We ran r²SCAN+rVV10 on Na2Cu2UTe4 [C2/m] and found that its U spin moment magnitude (with SOC) is 2.06 Bohr magnetons.
When Fe2PtCu [Cmmm] is calculated with DFT (r2SCAN), the unscreened free-carrier plasma energy ħω_p is 6.31 eV, the smallest principal value of unscreened ħω_p is 6.23 eV, the quasi-static Q_LSPR (−ε_1/ε_2) at 633 nm is 0.27, the solar-weighted absorptance of an optically thick sample is 36 %, the T_lum (film thickness 10 nm) is 23 % and the width of the energy range where the principal components of Re ε differ in sign is 0.00 eV.
When B1 Ca1 Gd1 O4 [Pnma] is calculated with DFT (r2SCAN), the net magnetic moment μ is 0.00 μ_B/atom.
When La4RuZn [F-43m] is calculated with DFT (r2SCAN), the nearest-neighbour bond length d(La–Ru) is 2.81 Å, the smallest zinc–zinc separation d_min is 2.91 Å and the nearest-neighbour bond length d(La–Zn) is 3.50 Å.
When CoPaON [P4/mmm] is calculated with DFT (r2SCAN), the average Co Bader charge is 0.77 e, the average Pa Bader charge is 2.26 e, the average O Bader charge is -1.31 e and the average N Bader charge is -1.72 e.
When Cr1 Si2 W1 [P4mm] is calculated with DFT (r2SCAN), the E_form is -0.17 eV per atom.
We ran DFT (r2SCAN) on La7Co2Ga2 [Cmmm] and found that its La 5d partial density of states at the Fermi level per eV per La atom is 0.86, its La 4f partial density of states at the Fermi level per eV per La atom is 0.097, its Co 3d partial density of states at the Fermi level per eV per Co atom is 0.29, its Ga 4s partial density of states at the Fermi level per eV per Ga atom is 0.027 and its Ga 4p partial density of states at the Fermi level per eV per Ga atom is 0.40.
When Ca1 In1 Pd2 [Fm3̄m] is calculated with DFT (r2SCAN), the E_form is -0.69 eV per atom.
We ran DFT (r2SCAN) on KNa2NiO2 [P21/c] and found that its splitting between the top valence band and the next same-spin band is 0.00 eV.
When Rb2TlInCl6 [P21/c] is calculated with r²SCAN+rVV10, the Rb 4p orbital occupancy per atom is 6.0, the occupied Rb 4p band center relative to the valence band maximum is -9.15 eV, the Tl 6s orbital occupancy per atom is 1.9, the occupied Tl 6s band center relative to the valence band maximum is -2.89 eV, the Tl 6p orbital occupancy per atom is 0.8 and the In 5s orbital occupancy per atom is 0.8.
We ran DFT (r2SCAN) on Ba1 Ge2 La1 Zn2 [P3̄m1] and found that its rigidity modulus is 42.9 GPa, its Young's modulus of elasticity is 104 GPa, its Poisson ratio (ν) is 0.21, its theoretical density is 6.04 g/cm³, its B is 58.5 GPa and its universal elastic anisotropy index is 0.17.
When Au1 Ba6 Pt2 [P3̄1m] is calculated with r²SCAN+rVV10, the optical reflectivity R at 450 nm is 35 %, the optical reflectivity R at 550 nm is 50 %, the optical reflectivity R at 633 nm is 56 % and the optical reflectivity R at 650 nm is 56 %.
We ran DFT (r2SCAN) on C3 Cr2 Ho2 [C2/m] and found that its 46 component of the elastic stiffness tensor in Voigt notation is 18.9 GPa.
When Ca1 P2 Pd5 [Immm] is calculated with DFT (r2SCAN), the ε″ (interband, 3 eV) is 8.8 and the ε″ (interband, 5 eV) is 6.2.
When Pa1 Sc1 Te4 Tl2 [P2/m] is calculated with r²SCAN+rVV10, the Tl 6s orbital occupancy per atom is 1.9, the occupied Tl 6s band center relative to the Fermi level is -6.02 eV, the Tl 6p orbital occupancy per atom is 1.1, the Sc 3d orbital occupancy per atom is 1.7, the occupied Sc 3d band center relative to the Fermi level is -2.83 eV and the Pa 6d orbital occupancy per atom is 2.6.
When Ag4 Ba3 Pt2 [C2/m] is calculated with DFT (r2SCAN), the mean Bader atomic volume of barium is 27.0 Å³, the mean Bader atomic volume of platinum is 31.8 Å³ and the mean Bader atomic volume of silver is 26.5 Å³.